Computed values

HSE gives ordered Mo<sub>0.5</sub>W<sub>0.5</sub>N<sub>2</sub> (P-6m2, No. 187) (+3% (11-20) biaxial strain, out-of-plane dimension fixed) a mean distance to the nearest neighbour of 1.661 Å, a shortest distance from W to its first shell of neighbours of 2.110 Å and a longest distance from W to its first shell of neighbours of 2.141 Å. WC gives La2ScAlO6 (R-3) a formation energy of -3.49 eV per atom. vdW-DF-C09 predicts that SrCuGa (P6<sub>3</sub>/mmc, No. 194) has a volume of 22.9 Å³ per atom. GGA-PBEsol predicts that PbSn<sub>2</sub>Se<sub>3</sub> (P-3m1, No. 164) has a formation energy of -0.48 eV per atom.